Simulation summary

tetragonal niobium monoarsenide (NbAs) (space group I4_1md), free-standing 1.73 nm thick (100) film, conduction along [010] at 300 K, 10 atomic planes thick
functional: r²SCAN
remark: not checked against measurements; magnetic here, unlike the bulk, perhaps spuriously; functionals differ widely on its moments
conductance per unit width in the ballistic limit (Fermi energy shifted by -0.2 eV): 6.59 G₀/nm
conductance per unit width in the ballistic limit (Fermi energy shifted by -0.1 eV): 4.38 G₀/nm
conductance per unit width in the ballistic limit (Fermi energy shifted by +0.1 eV): 3.32 G₀/nm
conductance per unit width in the ballistic limit (Fermi energy shifted by +0.2 eV): 3.85 G₀/nm

amorphous SiOₓ with x = 1.5 (modelled as Si44O66), reaction Si-Si + HCl → Si-Cl + H-Si of one molecule with one Si-Si bond, at one 2.3 Å bond picked for a low transition state, with the attacked Si bonded to 2 O and 2 Si, and the leaving Si to 3 O and 1 Si at angles of 107°, 108° and 116° to the bond
functional: r²SCAN+rVV10
remark: the glass is a bond-switching model
zero-point energy correction to the pre-reaction complex energy (relative to the free gas and the empty glass): 0.06 eV
zero-point contribution to the energy of reaction (referenced to the isolated molecule and pristine glass): 0.11 eV

HCO adsorbed on Rh(111) precovered with 1.3 acac per nm², 1.57 nm² cell, acac: acetylacetonate
functional: rev-vdW-DF2
d(C_ads–Rh_surf), shortest: 2.06 Å
d(O_ads–Rh_surf), shortest: 2.08 Å
C-H bond length of the adsorbed species: 1.11 Å
C-O bond length of the adsorbed species: 1.29 Å

3-atom Zn cluster on clean TiSi2(001) in the C54 structure, lowest-energy motif found, surface reactions not excluded
functional: GGA-PBEsol
remark: the same calculation in r2SCAN+rVV10 missed its lab check; may include a change of the surface itself; it reacts with the surface, and a lower structure may well be missing; the thin slab distorts; the surface is metastable, as it has a lower form
Eb = [n E_adatom/slab − E_cluster/slab − (n − 1) E_slab]/n: -0.15 eV

amorphous mixed oxide of indium, gallium and zinc in the atomic proportions 4:1:1, O atom (bonded to 1 In and 2 Ga at 1.82 to 2.20 Å), melt-quench model no. 6, without defects
functional: HSE06 on r²SCAN geometries
remark: such values missed their lab check; a learned potential made the glass
¹⁷O NMR quadrupolar coupling parameter C_Q: 6.04 MHz

AlH(CH3) adsorbed on Al/Co-terminated CoAl(110) precovered with 3.3 PF3 per nm², 0.91 nm² cell
functional: rev-vdW-DF2
remark: this method missed its lab check on clean surfaces; a bond is so stretched that an adsorbate may be little more than its pieces
ΔEf vs. Al(s) and CH4(g): -1.65 eV
change in adsorption energy relative to the clean surface (positive = weaker binding): -0.10 eV

C on Si's site near the interface of nitrided SiO2 on the polar faces of 4H-SiC, 3.2 Å into the 4H-SiC from interface 1, the Si face, (0001), of 4H-SiC against nitrided SiO2, at a site bonded to 4 C
functional: TASK
remark: one site in one model; shallow levels aren't counted
lowest-formation-energy charge state with the Fermi level at the valence band edge of 4H-SiC: 1 e
q at EF = E_CBM (4H-SiC): -1 e

amorphous InGaO_x (In/Ga = 1/5), O atom (bonded to 1 In and 2 Ga; 3.63 Å from the defect) at interstitial H (charge -1; as a hydroxyl; nearest metals Ga at 2.6 Å, In at 2.7 Å, Ga at 2.8 Å, Ga at 2.9 Å and Ga at 3.2 Å)
functional: HSE06 on r²SCAN geometries
remark: such values missed their lab check; a learned potential made the glass; metals trap two of the electrons, and in HSE06 such forms are almost never as stable as charge +1; includes a lasting rearrangement of the glass
¹⁷O NMR quadrupolar coupling parameter C_Q: 5.83 MHz

m-zirconium oxide, Cl_O–C_O center, charge -2, spin 1/2, on the O site with 4 Zr at a mean 2.21 Å and the O site with 3 Zr at a mean 2.09 Å, about C1 symmetry, nucleus: O with 4 Zr at 2.11 to 2.31 Å, 2.11 Å from the atom with the most spin
functional: DD-PBE0 on HSE06 geometries
isotropic hyperfine interaction with the oxygen-17 nucleus: 1.67 MHz
A_dip(¹⁷O) (A∥ = A_iso + 2A_dip): -6.47 MHz
oxygen-17 quadrupole coupling constant (QCC): -0.36 MHz
net spin within the atom's Voronoi cell: 0.071 electrons

cubic gallium(III) phosphide (GaP) (space group F-43m), Cu on Ga's site at the Ga core of the Lomer edge dislocation, Burgers vector 1/2⟨110⟩, line along ⟨110⟩, glide plane (001), core structure: 5/7 ring, one defect per 15.4 Å of line
functional: HSE06 on r²SCAN geometries
remark: not checked against measurements; includes the potential of a charged line, which depends on the cell; the crystal between the cell's cores is strongly sheared
+1/-1 charge-state transition energy at the dislocation core, referenced to the bulk valence band edge: 0.90 eV
-1/-2 charge-state transition energy at the dislocation core, referenced to the bulk valence band edge: 1.13 eV

entrance complex for the Zn(C2H4)(C2H5) + CH4 abstraction channel of the gas-phase Zn(C2H5)2 + CH3 reaction, doublet spin state
functional: PW6B95-D3(BJ)//ωB97X-D3(BJ)
remark: not checked against measurements
H − H(separated reactants) at 298 K: -14.7 kJ mol⁻¹

N vacancy with added 2 H near the interface of pseudomorphic Al0.25Ga0.75N on GaN(0001), 1.6 Å into the GaN from its (0001) gallium-face interface with Al0.25Ga0.75N (interface 1)
functional: HSE
remark: one site in one model; a metastable level; this method missed its lab check
0/-1 trap level above the GaN valence band edge: 3.16 eV

amorphous phase of InGaZnO4 (3 K/ps quench), O atom (bonded to 2 Ga and 1 Zn; 2.92 Å from the defect) at an O vacancy (charge 0; the missing O was bonded to 1 In, 1 Ga and 1 Zn; nearest metals Ga at 1.6 Å, Zn at 1.6 Å, In at 1.9 Å, Ga at 3.5 Å and Ga at 3.6 Å)
functional: r²SCAN
remark: such values missed their lab check; a learned potential made the glass
¹⁷O NMR quadrupolar coupling parameter C_Q: 5.11 MHz
quadrupole asymmetry parameter η: 0.23

α-quartz germanium oxide, N_O–Hf_Ge center, +1 charge state, S = 1, near-C1 symmetry
functional: PBEsol on HSE06 geometries
remark: such values missed their lab check; not corrected for spin contamination; values under 150 MHz may be the supercell's
DSS: 45860 MHz
magnitude of the zero-field splitting parameter E (spin-spin contribution only): 8 MHz

O vacancy with added H and OH near the interface of SiO2 on Si(001) (model 3), at a depth of 0.4 Å in amorphous SiO2 from interface 1
functional: r²SCAN
remark: one site in one model; shallow levels aren't counted; a lower structure may be missing; its depth differs with its charge
defect charge stable across the Si bandgap: 0.00 e

rutile stannic oxide, Zn_Sn center, charge 0, spin 1, about C2v symmetry, nucleus: Sn with 6 O at 2.03 to 2.08 Å, 3.59 Å from the atom with the most spin, mean of 4 alike
functional: HSE
remark: a lower, rearranged state exists
net spin within the atom's Voronoi cell: -0.001 electrons

wurtzite AlN (space group P63mc), Hg on Al's site, charge +1, spin 1, about Cs symmetry, nucleus: N with 3 Al at 1.89 to 1.92 Å and 1 Hg at 2.26 Å, with the most spin, mean of 2 alike
functional: HSE
principal component of A(¹⁴N) with the smallest absolute value: -5.61 MHz
intermediate-magnitude principal value of the ¹⁴N hyperfine tensor: -6.42 MHz
largest-magnitude principal component of the nitrogen-14 hyperfine interaction: 33.4 MHz
core-polarization contribution to the ¹⁴N isotropic hyperfine coupling constant: -13.5 MHz

single Ir atom adsorbed on the Al(111) surface at a biaxial tensile strain of 1.5%
functional: r²SCAN+rVV10
energy cost of moving from the fcc to the hcp hollow: -0.288 eV

tetragonal silicon dioxide (SiO2) (space group P4_2/mnm), rutile-type, [001] uniaxial tension, all other stress components relaxed
functional: HSE06 on r²SCAN geometries
remark: the same calculation in r2SCAN missed its lab check; in r2SCAN an instability sets in before the peak
theoretical tensile strength (estimated at the strain of the r2SCAN stress peak): 68.3 GPa

amorphous mixed oxide of indium, gallium and zinc in the atomic proportions 1:1:2, O atom (bonded to 1 Ga and 3 Zn; to 1 Ga and 2 Zn without the defect; 2.44 Å from the defect) at an O vacancy with one H 2.4 Å away (charge -1; as H on metal; the missing O was bonded to 1 In, 1 Ga and 2 Zn; the metals nearest to the vacant site are Zn at 1.5 Å, Zn at 1.6 Å, In at 2.0 Å, Ga at 3.0 Å and Ga at 3.6 Å)
functional: HSE06 on r²SCAN geometries
remark: such values missed their lab check; a learned potential made the glass; it may ionize in a larger cell; metals trap two of the electrons, and in HSE06 such forms are almost never as stable as charge +1; includes a lasting rearrangement of the glass
¹⁷O NMR quadrupolar coupling parameter C_Q: 2.79 MHz

the reaction (CH3)2NNH2* → CH3N(CH2)NH2* + H* on Ru(0001) precovered with 1.9 chd per nm², 1.59 nm² cell, chd: 1,3-cyclohexadiene
functional: optB88-vdW//rev-vdW-DF2
remark: the same calculation in rev-vdW-DF2 missed its lab check on clean surfaces' barriers
activation barrier relative to the adsorbed reactant: 0.64 eV

tetragonal Ta4N3 (space group I4/mmm), Pt_i center, rock-salt (B1) derivative with ordered vacancies
functional: RPBE on r²SCAN geometries
remark: not checked against measurements
solution energy of Pt relative to bulk Pt: 4.40 eV

Si(111) surface with each topmost Si atom capped by one CH3, surface C atom (bonded to 3 H, and to F of the adsorbate; 2.6 Å above the adsorbate-free surface's top heavy atom) beside reacted F2 (split into CH3F (with CH3 from the slab, with no bond to the surface) and F (on Si)), at a coverage of 0.87/nm²
functional: r²SCAN ΔSCF on r²SCAN+rVV10 geometries
remark: other products may be lower
C 1s binding energy (referenced to the vacuum level of the adsorbate-free surface, calibrated to one measured line): 291.91 eV

NH3-mediated Ga–N bond scission in the GaN model cluster Ga(OH)2(H2O)-NHGa(OH)2(H2O) in water, plus 3 explicit H2O, etchant conc. 1 M, route beginning with attachment of the incoming group to the metal
functional: ωB97M-V/SMD//B3LYP-D4
remark: this method missed its lab check; the metal has fewer neighbors than in many solids, so may react far more easily than its film; the metal may hold too few waters; ωB97M-V's barriers on metals are below measured ones; forms with a further bridge, which can be much lower, were left out
ΔΔG‡_solv (continuum model, 25 °C): 32.7 kJ mol⁻¹
ZPE correction to the activation free energy at 25 °C: -2.4 kJ mol⁻¹
thermal enthalpy correction to ΔG‡ (excluding ZPE) at 25 °C: -3.3 kJ mol⁻¹
entropy correction (-TΔS) to the Gibbs activation energy at 25 °C: 6.5 kJ mol⁻¹

balanced reaction W(C6H6)2(g) + 18 CH3CH(CH3)OH(g) ⟶ W(s) + 12 CH4(g) + 18 CH3C(CH3)O(g)
functional: ωB97M-V with measured sublimation enthalpies
remark: this method missed its lab check
ΔH(298 K) of reaction: -3.40 eV

formation of PH2Br and AlBrCl2(H2O) from Br2 and AlCl2(PH2)(H2O) in aqueous solution, 1 M in pure H2O, no dissociation, no explicit solvent waters
functional: PBE0-D3(BJ)/SMD//B3LYP-D4
remark: checked against only a few measurements
reaction Gibbs energy ΔrG at 25 °C: -221.3 kJ mol⁻¹

wurtzite Al0.67Sc0.33N(0001) film sandwiched between Ru-terminated RuAl(001) electrodes under short-circuit conditions, 8 cation planes thick, ordered alloy with zigzag chains of the rarer cation, CsCl-type RuAl strained to fit the film, abrupt single-domain model, polarized from bottom to top, with one N moved from the film's outermost layer into the electrode at the top interface, one per 83 Å², neutral cell, planes counted from the interface that the polarization points away from
functional: r²SCAN+rVV10
remark: not checked against measurements; the electrode is strained by up to 5.5%
defect-induced Δ(E_band − EF) in cation plane 7: -0.27 eV
defect-induced Δ(E_band − EF) in cation plane 8: -0.15 eV

4H-carborundum, F_i–Sc_Si center, 4H polytype, charge -1, spin 1/2, on the quasi-cubic site of Si, about C1 symmetry, nucleus: Si with 4 C at 1.87 to 1.91 Å, 1.89 Å from the atom with the most spin
functional: PBEsol on HSE06 geometries
remark: this charge is never the stable one; the isotropic part lacks core polarization
Fermi-contact hyperfine coupling a for silicon-29: 17.5 MHz
b(²⁹Si) (A∥ = a + 2b): 0.51 MHz

amorphous In-Zn oxide (In:Zn = 2:1), Zn atom (bonded to 4 O at 1.97 to 2.12 Å), defect-free, quenched sample 8
functional: r²SCAN
remark: such values missed their lab check; a learned potential made the glass
C_Q(⁶⁷Zn): 10.4 MHz
quadrupole asymmetry parameter η: 0.39

monoclinic hafnium dioxide (space group P2_1/c), Sn_Hf–C_O center, 3-fold Hf-coordinated O site, mean distance 2.08 Å, total magnetic moment 1 μB for q = +1 and 2 μB for q = 0
functional: r²SCAN
remark: one charge is never the lowest (negative U); the spin is unsure; one vibration describes it poorly; such values missed their lab check
Huang-Rhys parameter for charge state +1, from the relaxed geometry of charge state 0: 26
ħΩ (charge +1, +1/0 configuration coordinate): 82 meV
ħΩ (charge 0, +1/0 configuration coordinate): 35 meV

wurtzite gallium(III) nitride, Mo_Ga center, charge +2, spin 1/2, about Cs symmetry, nucleus: Ga with 4 N at 1.92 to 2.03 Å, 3.22 Å from the atom with the most spin, mean of 2 alike
functional: HSE
⁶⁹Ga quadrupole coupling constant: 29.3 MHz
η: 0.29
net spin within the atom's Voronoi cell: 0.010 electrons
spin-up minus spin-down s occupation in the atom's PAW sphere: 0.004 electrons
PAW-sphere p spin population of the atom: 0.007 electrons
d-orbital spin population in the atom's PAW sphere: 0.001 electrons

CH3CHCH3 adsorbate on Ni2Al3(10-11), Al-terminated
functional: rev-vdW-DF2
net charge of the adsorbed species by Bader analysis: -0.76 e
work function change upon adsorption at one adsorbate per 1.21 nm²: -0.05 eV
highest harmonic wavenumber of the adsorbate: 2951 cm-1